Computed values

MoOCl4 adsorbed on a full inhibitor layer of (dimethylamino)trimethylsilane (bound by SiMe3(NMe2) + H* → SiC3H9* + C2H7N; 2.8 per nm²) on amorphous SiO2 with 4.1 OH per 100 Å² of surface (1.45 nm² supercell) was studied in optB88-vdW//r²SCAN+rVV10 (remark: not checked against measurements; one patch of a glass that a learned potential made; the slab has a lower form), where its molecular adsorption energy (negative if bound) equals -0.68 eV. Within LAK on r²SCAN geometries, an O atom (bonded to 2 Ga and 2 Zn; 3.93 Å from the defect) at an O vacancy (charge +2; the missing O was bonded to 2 In, 1 Ga and 1 Zn; nearest metals In at 2.3 Å, Zn at 2.5 Å, In at 3.0 Å, Ga at 3.3 Å and Ga at 3.4 Å) in a-InGaZnO4 (cooling rate 270 K/ps) (remark: such values missed their lab check; a learned potential made the glass; includes a lasting rearrangement of the glass) is found to have a quadrupole coupling C_Q of ¹⁷O of 3.21 MHz. Within harmonic transition-state theory on rev-vdW-DF2, the dissociation step *HCOOH → *HCO + *OH on O/Mo(110) with 10.7 O atoms per nm² already on the surface (surface cell area 1.12 nm²) (remark: this method missed its lab check on clean surfaces' barriers; the layer rearranges into a lower form than its reference; the layer has a lower arrangement that the search missed; the barrier may be far too high, as the path may not begin at the reactant's lowest pose; counts from the reactant's rearranged layer; the top may be too high, as its layer is in a higher form than the reactant's) is found to have a log10 of the forward rate constant in s⁻¹ (200 °C) of 4.1, a log10 of the forward rate constant in s⁻¹ (300 °C) of 5.5 and a log10 of the forward rate constant in s⁻¹ (400 °C) of 6.6. Within transition-state theory on HSE06-D3(BJ)//r²SCAN+rVV10, SnCl4 adsorbed on Si(110), with one H on each top Si atom (1.25 nm² cell, gas at 10 Pa) (remark: not checked against measurements) is found to have a log10 of the equilibrium fractional coverage by the intact molecule, ignoring reactions (250 °C) of -8.2. Within r2SCAN, the polar o-phase of HfO2 (Pca2₁) ((101)-oriented layer strained biaxially by -1%, whole-crystal polarization flip by way of the tetragonal polymorph) (remark: not checked against measurements) is found to have a switching barrier of 89.0 meV per formula unit and a spontaneous polarization (half the charge switched along c) of 54.1 μC/cm². Within optB88-vdW//rev-vdW-DF2, the reaction Ru(PF3)5(g) + 5 N2O(g) → Ru(s) + 5 POF3(g) + 5 N2(g) (remark: this method missed its lab check, putting depositions too far uphill) is found to have an electronic reaction energy of -13.31 eV, a reaction free energy with each gas at 1 bar (200 °C) of -16.35 eV, a reaction free energy with each gas at 1 bar (300 °C) of -16.91 eV and a reaction free energy with each gas at 1 bar (400 °C) of -17.47 eV. Within r²SCAN molecular dynamics, the recoil ejection of NH4 from the surface of β-Si3N4(0001) with 6.0 NH2 and 6.0 NH per nm², then modified (added HCl: 2.7 per nm²) (kick along the outward normal to the group NH4 as a whole, which has no covalent bonds to the surface and whose N lies 1.01 Å below the highest atom, 1.50 nm² cell at 0 K, one trajectory after a recoil of 5.961 eV) is found to have a rise of the NH4 (at 6.75 fs) of 0.54 Å, a rise of the NH4 (at 13.7 fs) of 1.07 Å, a rise of the NH4 (at 20.83 fs) of 1.58 Å, a rise of the NH4 (at 28.29 fs) of 2.08 Å and a rise of the NH4 (at 35.23 fs) of 2.53 Å. Within ωB97M-V with measured sublimation enthalpies and rev-vdW-DF2's formation energy of the solid, the reaction Ti(N(CH3)2)2Cl2(g) + Al(CH3)3(g) + 3/2 H2(g) → TiAl(s) + 2 CH3NCH2(g) + 3 CH4(g) + 2 HCl(g) (remark: this method missed its lab check) is found to have a reaction enthalpy at 298 K of 2.53 eV. Within r2SCAN, an O atom (bonded to 2 In and 1 Zn; 3.57 Å from the defect) at interstitial H (charge +1; as a hydroxyl; nearest metals In at 2.5 Å, In at 2.6 Å, Zn at 2.7 Å, In at 2.8 Å and Zn at 2.8 Å) in a-In–Ga–Zn–O with cation ratio In:Ga:Zn = 1:1:2 (remark: not checked against measurements; a learned potential made the glass; without the cell's charged background, about 0.2 eV higher per unit of positive charge; with the core hole its sign may differ) is found to have an initial-state O 1s binding-energy shift (relative to its element's mean in the defect-free film) of -0.28 eV and an initial-state O 1s binding-energy shift (relative to the same atom without the defect) of 0.12 eV.